formula  space group  system  method  result  experiment
V$_{4}$Al$_{2}$CN  P$\bar{3}$m1, No. 164  neutral N vacancy (Vac$_{N}$)  DFT (r2SCAN)  net magnetic moment of the vacancy supercell relative to the pristine supercell 0.00 μ_B  -
Ga$_{9}$As$_{8}$N  P1, No. 1  (001) facet  DFT (r2SCAN)  E$_{surf}$ 0.85 J m⁻²  -
Ti$_{2}$TaGa$_{2}$C$_{2}$  P$\bar{3}$m1, No. 164  (0001) facet, slab: large  DFT (r2SCAN)  r²SCAN ΔE$_{ads}$(H) -0.38 eV  -
BeAl$_{2}$SnN$_{4}$  Pmn2$_{1}$, No. 31  -  HSEsol  calculated bandgap 3.96 eV  -
Ti$_{9}$N$_{7}$  C2/m, No. 12  -  DFT (r2SCAN)  magnetization M 0.00 Bohr magnetons per atom  -
YHfN$_{2}$  R$\bar{3}$m, No. 166  neutral N vacancy (V$_{N}$)  DFT (r2SCAN)  net magnetic moment of the vacancy supercell relative to the pristine supercell 0.00 μ_B  -
Mg2RhTe3  P63/mmc  neutral Mg vacancy  DFT (r2SCAN)  net magnetic moment of the vacancy supercell relative to the pristine supercell -2.91 μ_B  -
LiInSeS  P$\bar{3}$m1, No. 164  -  r2SCAN+rVV10  ρ 3.97 g/cm3; atomization energy per atom 3.53 eV/atom  -
Ca$_{8}$Mo$_{7}$O$_{28}$(BO$_{3}$)  P1, No. 1  -  r2SCAN+U  shear modulus 37 GPa; modulus of elasticity 95 GPa  -
PtGa  P213  neutral Ga vacancy, Ga-rich  DFT (r2SCAN)  ΔE$_{f}$ 1.95 eV  -
Ta$_{5}$Pt$_{2}$  I4/mmm, No. 139  (001) facet  DFT (r2SCAN)  E$_{surf}$ 2.02 J m⁻²  -
bixbyite indium(III) oxide  Ia$\bar{3}$, No. 206  -  DFT (r2SCAN)  ρ 7.04 g/cm3; E$_{hull}$ (compound itself excluded from the hull) -519 meV per atom; atomization energy per atom 4.51 eV/atom  density = 7.179 g/cm³ (D5_3), cohesive energy = 4.4626 eV per atom (cubic, 0 K)
La$_{3}$GeTe$_{2}$  C2/m, No. 12  -  r2SCAN+rVV10  magnetization M 0.00 Bohr magnetons per atom  -
KHf$_{3}$O$_{2}$N$_{2}$  R$\bar{3}$m, No. 166  -  r2SCAN+rVV10  formation energy -2.34 eV/atom  -
Hf2Nb5C5  P-1  -  DFT (r2SCAN)  shear modulus 126 GPa; modulus of elasticity 318 GPa  -
IrPt$_{3}$Si$_{2}$  Pmn2$_{1}$, No. 31  -  DFT (r2SCAN)  formation energy -0.79 eV/atom  -